Simulation summary

Calculations on one impact of a neutral 25 eV O atom on reconstructed β-Si₃N₄(0001) surface, free of adsorbates (normal incidence, impact line 1.78 Å from a N atom 0.8 Å below the top and 0.46 Å from a Si atom 1.9 Å below the top, slab at 0 K, at peak force on the projectile) with r2SCAN molecular dynamics (remark: one trajectory, not a mean) yield a total force on the impinging particle of 86.4 eV/Å, a distance between the projectile and the nearest Si atom of 1.11 Å, a projectile depth d below the host's uppermost atom (d < 0 above it) of 0.91 Å and a kinetic energy (KE) of the impinging particle of 4.09 eV. Calculations on one impact of a neutral 25 eV Xe atom on single layer of WSe₂ (0 K slab, normal-incidence trajectory whose line lies 0.51 Å from Se at the top and 1.48 Å from W 1.7 Å under the top, taken at the projectile's force maximum) with r2SCAN molecular dynamics (remark: one trajectory, not a mean) yield a total force on the impinging particle of 25.9 eV/Å, a distance between the projectile and the nearest Se atom of 2.00 Å, a projectile depth d below the host's uppermost atom (d < 0 above it) of -1.55 Å and a kinetic energy (KE) of the impinging particle of 8.41 eV. With r2SCAN molecular dynamics, we obtain for one impact of a neutral 25 eV Ar atom on initially bare TiN(100), after adding 8.4 O per nm² (incident along the normal, on a line that passes 1.91 Å from O 0.2 Å above the top and 0.89 Å from N 2.0 Å below the top, slab at 0 K, at the moment of the greatest force on the projectile) (remark: one trajectory, not a mean) a total force on the impinging particle of 35.3 eV/Å, a distance between the projectile and the nearest Ti atom of 1.65 Å, a projectile depth d below the host's uppermost atom (d < 0 above it) of 0.87 Å and a kinetic energy (KE) of the impinging particle of 6.17 eV.